Task: estimate the r2SCAN result for BaCaPt (space group Pnma) (wavelength: 633, thickness: 10).
Answer: smallest principal value of ħω_p 2.14 eV, transparency bandwidth above the lowest plasmon energy 0.00 eV, reflectance at 633 nm 62 %, quasi-static Q_LSPR (−ε1/ε2) at 633 nm 0.68, CIELAB lightness 80 and a* (+ red, − green) -7